| crystal | symmetry | case | functional | remark | result |
|---|---|---|---|---|---|
| Pb2Si2CGe3 | Pm | - | DFT-PBEsol | - | average volume per atom 22.6 Å3/atom |
| ZnSnO2 | P4/nmm | - | PBE+D3(BJ) | - | E_form -1.21 eV/atom |
| SbAl3N4 | P-43m | - | MACE-MPA-0 (machine-learned potential) | - | lowest q = 0 optical phonon frequency ν_opt (minus sign if imaginary) -71.92 cm⁻¹ |
| W3S4Se2 | - | 2D sheet | WC | doubtful | electron affinity (EA) 3.43 eV |